DFT results

Q: What does r²SCAN give for BaNiC2 in Amm2?
A: The ΔE(VB1–VB2) is 0.69 eV.

Task: estimate the r²SCAN result for La2MgS3 in P-3m1.
Answer: CIELAB lightness L* 58, CIELAB a* 17, yellowness (b*) 22 and metric chroma C*_ab 27

Q: What does r²SCAN shifted to the HSE06 gap give for half-Heusler YPdBi?
A: The α at 589 nm (direct transitions only) is 39 per μm and the ideal solar conversion efficiency of a 0.5 micron thick PV cell without phonon-assisted absorption is 5.2 %.

Task: estimate the r²SCAN result for Y2Pt3ZnAl4 in P-4m2.
Answer: calculated E_g 0.00 eV